DFT-PBEsol gives the (100) ordered Mg0.5Zn0.5 surface in Pmmn, no. 59 (9.3 Å thick) a surface energy of 0.97 J/m2. AM05 predicts that chlorine substituting for oxygen (next to 3 Sc) in indium scandium cadmium oxide (InScCdO4) in R3m, no. 160 (1 in every 16 substituted) (remark: doubtful: the moment doesn't fit the electron count, so bands are partly filled on this k-mesh) has a net spin magnetic moment per cell of 0.530 Bohr magnetons and a max. atomic spin moment ms of 0.117 Bohr magnetons. MACE-MPA-0+D3(BJ) (machine-learned potential) gives the (100) gamma-P3N5 surface (5.2 Å thick) a surface energy of 2.69 J/m2. DFT-PBEsol gives calcium substituting for scandium (site 2 of 2) in ordered ScAl0.5Ga0.5O3 in R3, no. 146 (1 in every 8 substituted) a unit cell dimension a of 5.152 Å, a length of lattice vector c of 13.42 Å, an average nearest-neighbor distance at the 6-coordinate dopant site of 2.302 Å and a change in cell volume per atom of 0.791 %. DFT-PBEsol predicts that the (110) GeS2-II surface (5.9 Å thick) has an average nearest-neighbour interatomic distance of 2.141 Å, a slab thickness between the outermost nuclei of 5.998 Å and a shortest interatomic distance d_min of 2.037 Å. HSE06@PBE predicts that a neutral phosphorus antisite on the gallium site in In2GaP2As in Imm2, no. 44 (30-site supercell) has a calculated HOMO-LUMO gap of 0.492 eV. PW91 predicts that a neutral vacant hydrogen site in cesium calcium hydride (CsCaH3) in R-3m, no. 166 (-1% biaxial strain in the (111) plane of the ordered structure, 45-atom supercell, referenced to the pure elements) (remark: doubtful: it includes the strain energy of another functional's geometry) has a formation enthalpy of 1.76 eV. PBEsol0 gives the (001) surface of stranskiite (CuZn2As2O8) (18.8 Å thick) a calculated E_gap of 4.54 eV. DFT-PBE gives the (10-10) surface of wurtzite AlN in P63mc (5.4 Å film) (remark: doubtful: it includes the strain energy of another functional's geometry) a surface energy of 2.11 J/m2. DFT-PBEsol predicts that the (010) surface of magnesium scandium germanide (MgScGe2) in Amm2, no. 38 (6.1 Å thick) has an electronic DOS in a window of about ±0.2 eV centered on the Fermi energy of 0.753 states/eV per atom. PBE+D3(BJ) predicts that a sheet of Cd2I3Cl in R-3m (2 layers) has a cleavage energy of 0.20 J/m2. PBE+D3(BJ) gives a sheet of δ-GaSe (2 monolayers) an average nearest-neighbour interatomic distance of 2.468 Å, a thickness between the outermost atoms of 12.79 Å and a mean interlayer spacing ⟨d⟩ of 7.964 Å. DFT (r2SCAN) gives the (11-20) surface of TaWMoP3 in P3m1 (4.8 Å film) an electron work function of 4.57 eV. DFT-PBE predicts that L12 PtNi3 in Pm-3m has an electronic DOS in a window of about ±0.4 eV centered on the Fermi energy of 1.533 states/eV per atom, a spin polarization near the Fermi level of -53.79 % and a max. atomic spin moment ms of 0.688 Bohr magnetons. CHGNet 0.3.0 (machine-learned potential) predicts that the (11-20) L11 NiCu surface in R-3m, no. 166 (4.9 Å thick) has a surface energy of 1.64 J/m2. DFT-PBEsol predicts that the (100) surface of niobium arsenide (NbAs2) in C2/m, no. 12 (8.1 Å thick) has an electron work function of 4.63 eV.